Within optB86b-vdW, the point defect v$_{O}^{0}$ (site 1 of 2) in LiCO$_{2}$ (P2$_{1}$/c) (32-atom supercell, referenced to the pure elements) (remark: doubtful: it includes the strain energy of another functional's geometry) is found to have an energy of formation of 5.3 eV.
Within r2SCAN+rVV10, the point defect Ru$_{Ni}$ in ilmenite nickel titanate (substituted fraction x = 1/8) (remark: not the ground state) is found to have a computed E$_{LUMO}$ − E$_{HOMO}$ of 0.877 eV.
The (110) surface of Sc4WRu5 (P4/mmm) (8.9 Å film) was studied in SevenNet-l3i5 (machine-learned potential), where its E$_{surf}$ equals 1.6 J/m^2.
The (100) surface of Zr2AuGe2 (P4/mbm) (10.2 Å film) was studied in DFT (LDA), where its E$_{surf}$ equals 1.9 J/m^2.
Within HISS, a (100)-oriented Bi$_{4}$Sc$_{5}$Te surface (I4/m) (9.3 Å thick film) is found to have a workfunction of 3.7 eV.
SnCuAu$_{4}$Mg$_{2}$ (R$\bar{3}$m) was studied in DFT-r2SCAN, where its formation energy from the elements equals -0.3 eV atom⁻¹.
Within DFT-HSE06, Al$_{5}$P$_{4}$As (Cm) is found to have a computed band gap of 2.2 eV.
Within DFT-r2SCAN, CdCsN$_{3}$O$_{6}$ (R3) is found to have a computed widest band gap in the vicinity of the Fermi level of 2.808 eV and a computed E$_{LUMO}$ − E$_{HOMO}$ of 2.808 eV.
The point defect Se$_{Te}$ (site 1 of 2) in Y$_{8}$GeAs$_{3}$Te$_{4}$ (R$\bar{3}$m) (substituted fraction x = 1/8) was studied in DFT-PBEsol, where its substitution energy equals -0.7 eV.
Cu substituting for In (site 2 of 2) in InSb-IV (Cmcm) (1 in 12) was studied in SG4, where its density of states within about 0.4 eV of the Fermi energy equals 0.399 states/eV per atom.
a (110)-oriented VTiO$_{4}$ surface (C222$_{1}$) (9.2 Å thick film) was studied in DFT-PBEsol, where its workfunction equals 5.1 eV.
Within mBEEF, SnBa$_{2}$TeS$_{6}$ (Pmn2$_{1}$) is found to have a power reflection coefficient at 589 nm of 28.50 %, a refractive index at 589 nm of 3.269, a k (589 nm) of 0.253, a refractive index at 193 nm of 1.933 and a k (193 nm) of 1.773.
Within DFT-r2SCAN, Ca3PdCu (P21/m) is found to have a cell length a of 7.894 Å, a length of lattice vector b of 4.220 Å, a c-axis lattice parameter of 8.337 Å, a mass per unit volume of 3.717 g/cc, a mean nearest-neighbor separation of 2.874 Å and an angle between the a and c axes of the conventional cell of 111.0 °.
Within rMS-RPBEl, a (10$\bar{1}$0)-oriented ZrYP$_{2}$ surface (R$\bar{3}$m) (6.6 Å thick film) is found to have a density of states within about 0.2 eV of the Fermi energy of 0.641 states/eV per atom.
The point defect Te$_{Ta}$ in TaLaBa$_{2}$O$_{6}$ (R$\bar{3}$) (substituted fraction x = 1/4) was studied in DFT-HSE06 (remark: doubtful: a hybrid seldom loses a moment, so this one has probably kept a false state from its start), where its computed widest band gap in the vicinity of the Fermi level equals 3.030 eV, its computed E$_{LUMO}$ − E$_{HOMO}$ equals 0.000 eV, its net μ$_{spin}$ per cell equals 0.000 μB and its max. atomic spin moment m$_{s}$ equals 0.000 μB.
The point defect La$_{Al}^{0}$ (5-fold site) in Al$_{3}$Pt$_{4}$La$_{2}$Si (P$\bar{4}$m2) (30-atom supercell, referenced to the pure elements) was studied in DFT-HSE06 (remark: doubtful: it includes the strain energy of another functional's geometry), where its energy of formation equals 1.8 eV.